Calculations on the (110) surface of ScHfRu2 (space group Fm-3m) with r2SCAN yield a surface energy γ of 2.4 J/m2.

With r2SCAN+rVV10, against HSE06's band edges, we obtain for a H interstitial in GeAs2 (space group #55) a donor ionization energy ΔED from the conduction band edge of 0.39 eV, an acceptor ionization energy ΔEA from the valence band edge of 0.87 eV, a depth of the defect's deepest level from the nearer band edge of 0.39 eV and a defect formation energy of interstitial hydrogen in the +1 charge state for EF at the top of the valence band of 0.99 eV.

Calculations on LaPS (space group #62) with r2SCAN+rVV10 yield a density ρ of 4.85 g/cm^3, a formation energy ΔEcp relative to the most competing phases of -70 meV atom⁻¹ and an E_coh of 5.54 eV per atom.

Calculations on a KNb3O8(001) slab (space group #11) (slab: large) with the study of adsorption in HSE06+D4 (starting from r2SCAN's structures) yield an energy of adsorption of OH from the D4-corrected HSE06 hybrid functional of 2.38 eV.

Calculations on MgBe3S4 (space group #31) with r2SCAN yield an electronic contribution to the dielectric constant from r2SCAN of 4.65.

Calculations on Sb2TeSe2 (space group #14) with r2SCAN+rVV10 yield a formation energy of -0.2 eV per atom.

Calculations on a Cu2HgSiSe3S(010) slab (space group #8) with r2SCAN yield a r²SCAN adsorption energy E_ads of molecularly adsorbed H2 of -0.05 eV.

Calculations on Ba2Sr2Cu2MgScO5TeSeF (space group #129) with HSE06+D3 yield a theoretical energy band gap of 2.5 eV.

Calculations on a neutral vacant N site in BaCoN (space group #62) with r2SCAN yield a change in net magnetic moment per vacancy of -0.98 Bohr magnetons.

With r2SCAN+rVV10, we obtain for a Ga15BiSb16(321) slab (space group #217) (remark: perhaps lowered by a distortion) a surface energy γ of 0.7 J/m2.

Calculations on Li10Ni9Ta4O24 (space group #1) with r2SCAN yield a formation energy of -2.1 eV per atom.

Calculations on Li2MgCl4 (space group Cmmm) with HSE06 yield a theoretical direct band gap of 7.35 eV.

With r2SCAN+rVV10, we obtain for a La2Bi(110) slab (space group #139) an E_vac − EF of 3.1 eV.

With HSE06, we obtain for Co2Cr3O12 (space group #198) a theoretical direct band gap of 3.07 eV.

With r2SCAN, we obtain for Nb6AlBi (space group #123) an average volume per atom of 20 A^3/atom.

With r2SCAN, we obtain for Sc2Fe3Si5 (space group #128) a density ρ of 4.95 g/cm^3, a formation energy ΔEcp relative to the most competing phases of -7 meV atom⁻¹, an E_coh of 5.09 eV per atom and a N(EF) of 0.36 per eV per atom. In the lab, it shows a density of 4.82 g/cm³.

Calculations on Rb2Ca8Si3As2 (space group #166) with r2SCAN yield a Wulff-shape surface energy Σγ_hkl A_hkl/ΣA_hkl of 0.17 J/m2, a Wulff area ratio A_{hkl}/A_total for the dominant form of 73 %, a flatness of the equilibrium crystal habit of 5.33, an elongation of the Wulff polyhedron of 1, a particle sphericity from the Wulff construction of 0.58 and a 5 nm particle formation energy of -0.635 eV per atom.

Calculations on GeSbI (space group R-3m) with r2SCAN+D4 yield a formation energy of -0.1 eV per atom.

Calculations on In3GaN4 (space group #31) with r2SCAN+rVV10 yield a magnetic moment of 0.0 μB/atom.

Calculations on Ba7Bi2O12 (space group R32) with r2SCAN+rVV10 yield a magnetic moment of 0.0 μB/atom.

Calculations on w-BAs with r2SCAN's harmonic phonons, and in part a learned potential's expansion of a structure that it relaxed and DFT didn't yield a zero-point renormalization of the band gap (r2SCAN phonons) of -90 meV, a band gap renormalization at 300 K relative to the static lattice (r2SCAN phonons) of -124 meV and a rate of band-gap change with temperature around 300 K, using r2SCAN lattice dynamics of -0.202 meV/K.

With r2SCAN, we obtain for Al4Si13C15PN3 (space group P3) a magnetic moment of 0.0 μB/atom.

Calculations on the (2-1-13) surface of Ba3NF3 (space group R-3) with r2SCAN+rVV10 yield a surface energy γ of 0.4 J/m2.

With r2SCAN, we obtain for Nb4SiC2 (space group #63) a formation energy of -0.7 eV per atom.